Calculations on NaAg2InF6 (No. 14) with r2SCAN meta-GGA yield an energy separation between the two highest valence bands of 0.00 eV.
With r2SCAN+U, we obtain for Ba2Sr6MnTi7O24 (No. 35) a splitting between the top valence band and the next same-spin band of 0.00 eV.
With r2SCAN meta-GGA, we obtain for Ca3PdAg2 (No. 123) a nearest-neighbour bond length d(Ca–Pd) of 3.07 Å and a nearest-neighbour bond length d(Ca–Ag) of 3.17 Å.
Calculations on TaV4W3 (Pmmm) with r2SCAN meta-GGA yield a mean Bader charge on tantalum atoms of 0.02 e, a mean Bader charge on vanadium atoms of 0.63 e and a mean Bader charge on tungsten atoms of -0.85 e.
With r2SCAN meta-GGA, we obtain for YSc3Ag4 (No. 123) a n(Y 4d) per atom summed over filled states of 2.2, an occupied Y 4d band centre relative to E_F of -1.91 eV, a n(Sc 3d) per atom summed over filled states of 1.8, an occupied Sc 3d band centre relative to E_F of -1.74 eV, a n(Ag 4d) per atom summed over filled states of 9.7 and an occupied Ag 4d band centre relative to E_F of -5.32 eV.
Calculations on Y3HgCd3Ga2 (P-62m) with r2SCAN meta-GGA yield a ΔE_f of -0.59 eV atom⁻¹.
Calculations on Sc3TiCo2 (No. 63) with r2SCAN meta-GGA yield a nearest-neighbour bond length d(Ti–Co) of 2.52 Å and a nearest-neighbour bond length d(Sc–Co) of 2.67 Å.
Calculations on ScHfCoSi2 (C2/m) with r2SCAN meta-GGA yield a Sc 3d projected DOS at the Fermi level (states/eV per Sc atom) of 0.41, a Hf 5d projected DOS at the Fermi level (states/eV per Hf atom) of 0.60, a Co 3d projected DOS at the Fermi level (states/eV per Co atom) of 0.59 and a Si 3p projected DOS at the Fermi level (states/eV per Si atom) of 0.15.
Calculations on Cs2RbVCl6 (No. 225) with r2SCAN+U+rVV10 shifted to the HSE06 gap yield a RI (long-wavelength limit) of 1.67, an optical permittivity ε_opt of 2.80, an index of refraction at 589 nm of 1.70, a constringence of 34, an absorption threshold for vertical transitions at α = 1 μm⁻¹ of 3.20 eV and a calculated energy difference ΔE (absorption onset minus band gap) of 0.14 eV.
With r2SCAN meta-GGA, we obtain for SrLaMgIn (No. 99) a mean Bader charge on strontium atoms of 1.22 e, a mean Bader charge on lanthanum atoms of 0.99 e, a mean Bader charge on magnesium atoms of -0.72 e and a mean Bader charge on indium atoms of -1.49 e.
Calculations on CaLaAl (No. 166) with r2SCAN meta-GGA yield an imaginary part of the dielectric constant due to interband transitions at 3 eV of 10 and an imaginary part of the dielectric constant due to interband transitions at 5 eV of 3.8.
Calculations on Tl3Sc3HfS8 (R-3m) with HSE06 hybrid DFT yield a calculated VBM–CBM gap of 1.52 eV.